Computed values

| Formula | Symmetry | Case | Functional | Remark | Result |
|---|---|---|---|---|---|
| Mg6S2Se3Te | P3m1 | - | MACE-MPA-0 (machine-learned potential) | without LO-TO splitting | top zone-centre optical mode 359 1/cm |
| Pb2InPO6 | No. 123 | - | MACE-MPA-0 (machine-learned potential) | - | Hill-averaged shear modulus GH 55.86 GPa; Hill Young's modulus EH 146.1 GPa; elastic constant C11 216.5 GPa; elastic constant C12 102.9 GPa; elastic constant C13 79.13 GPa; elastic constant C33 191.2 GPa |
| LiBiO3 | No. 167 | - | DFT-r2SCAN | - | E_form -1.31 eV/atom |
| B2 AuMg | Pm-3m | - | DFT-PBE | - | DOS within ~0.2 eV of EF 0.269 states/eV per atom; ⟨vF⟩ 13.49 10⁵ m/s |
| ordered NiP0.5As0.5 | No. 187 | +2% biaxial strain in the (0001) plane | DFT-PBEsol | - | lattice strain Δd/d0 of the (0001) planes -1.730 % |
| Ag3CuIn8 | No. 21 | -1.6% uniaxial strain along [100] | DFT-r2SCAN | doubtful | strain-induced change in total energy 0.889 meV per atom |
| WC-type NbN | No. 187 | -1.6% biaxial strain in the (0001) plane | DFT-PBE | - | softest optical mode frequency at q = 0 (negative if unstable) 524.3 1/cm |
| BaPd2As2 | No. 123 | - | DFT-PBEsol | - | cell volume per atom 21.2 Å3/atom |